Computed values

crystal, space group, case, functional, remark, E_surf [J/m²], expt.
ordered W0.5Mo0.5Si2, No. 12, "(100)-oriented surface, film thickness 15.6 Å", PET-MAD-S 1.6 (machine-learned potential), -, 2.14, -
Li4NF, No. 88, "(001)-oriented surface, film thickness 4.9 Å", PBE, doubtful: it includes the strain energy of another functional's geometry, 0.67, -
vacancy-ordered double perovskite rubidium hexachlorostannate, -, "(111)-oriented surface, film thickness 17.5 Å", PET-OMAD-S (machine-learned potential), -, 0.05, -
GaAlPSb, No. 156, "(11-20)-oriented surface, film thickness 6.1 Å", CHGNet 0.3.0 (machine-learned potential), -, 0.32, -
titanium, No. 191, "(10-10)-oriented surface, film thickness 10.6 Å", MACE-MPA-0 (machine-learned potential), -, 2.28, Ti (P63/mmc): mean surface energy 1.7 J/m²
HfNiGe2, Pmn21, "(100) surface, 3.9 Å film", PET-OMat-S (machine-learned potential), -, 1.09, -
CdZnAsI, No. 160, "(11-20)-oriented surface, film thickness 4.4 Å", PBE, doubtful: it includes the strain energy of another functional's geometry, 0.10, -
In5P3As2, R3m, "(11-20) surface, 6.3 Å film", PET-OMat-S (machine-learned potential), -, 0.54, -
c-boron arsenide, -, "(110)-oriented surface, film thickness 5.1 Å", PBE+D3(BJ), doubtful: it includes the strain energy of another functional's geometry, 1.84, -
CoPtGeSi, No. 26, "(010)-oriented surface, film thickness 6.0 Å", PBEsol, -, 2.03, -
Pb3SeTe2, No. 164, "(10-10)-oriented surface, film thickness 15.8 Å", LDA, doubtful: it includes the strain energy of another functional's geometry, 0.45, -
Al6P3As2Sb, No. 5, "(100)-oriented surface, film thickness 18.0 Å", PBE, doubtful: it includes the strain energy of another functional's geometry, 0.76, -
fcc nickel, -, "(111)-oriented surface, film thickness 4.1 Å", PBE, -, 1.91, Ni (Fm-3m): mean surface energy 2.28 J/m² (solid-vapor surface)
TiPt8, No. 139, "(001)-oriented surface, film thickness 7.9 Å", MEAM (force field), -, 2.52, -
cotunnite-type barium chloride, -, "(001)-oriented surface, film thickness 18.7 Å", PET-OMat-S (machine-learned potential), -, 0.21, -
Na4TlCl4Br, R-3m, "(11-20) surface, 4.1 Å film", PBEsol, -, 0.22, -
tetragonal tungsten disilicide, -, "(110)-oriented surface, film thickness 6.8 Å", PET-MAD-S 1.6 (machine-learned potential), -, 2.31, -
CoPtNiAl3, No. 38, "(010)-oriented surface, film thickness 4.1 Å", PBEsol, -, 1.86, -
InGaNAs, No. 156, "(11-20)-oriented surface, film thickness 7.6 Å", PBE, -, 0.42, -
tungsten, No. 229, "(110)-oriented surface, film thickness 6.7 Å", PBE, doubtful: it includes the strain energy of another functional's geometry, 3.40, W (Im-3m): mean surface energy 2.9 J/m² (crystal-vapor)
TiTa3NbC5, No. 44, "(010)-oriented surface, film thickness 8.9 Å", LDA, doubtful: it includes the strain energy of another functional's geometry, 2.07, -
WMoGe2Si2, No. 99, "(110)-oriented surface, film thickness 4.6 Å", PET-OMAD-S (machine-learned potential), -, 1.91, -
Co3Pd2, No. 139, "(110)-oriented surface, film thickness 5.5 Å", PBE, doubtful: it includes the strain energy of another functional's geometry, 2.00, -
Sr2HfTiO6, No. 87, "(100)-oriented surface, film thickness 11.3 Å", PBE, -, 1.01, -
Au2CuSn3, No. 164, "(10-10)-oriented surface, film thickness 11.1 Å", r2SCAN, doubtful: it includes the strain energy of another functional's geometry, 0.72, -
HCdOCl, No. 186, "(11-20)-oriented surface, film thickness 3.7 Å", LDA, doubtful: it includes the strain energy of another functional's geometry, 0.47, -
cubic gallium arsenide, -, "(110)-oriented surface, film thickness 16.3 Å", r2SCAN, doubtful: it includes the strain energy of another functional's geometry, 0.72, "surface energy 0.86 J/m² (zinc-blende, (110) face)"
InAlPAs, No. 160, "(11-20)-oriented surface, film thickness 6.1 Å", PET-OMat-S+D3(BJ) (machine-learned potential), -, 0.81, -
VMoN2, P63/mmc, "(11-20) surface, 6.9 Å film", r2SCAN, -, 2.77, -
Si2CGe, No. 156, "(11-20)-oriented surface, film thickness 8.6 Å", PBE, doubtful: it includes the strain energy of another functional's geometry, 0.15, -
HfPtSi, No. 62, "(010)-oriented surface, film thickness 5.8 Å", PET-OMat-S (machine-learned potential), -, 2.11, -
NaCrSe2, R-3m, "(11-20) surface, 5.6 Å film", PBEsol, -, 0.76, -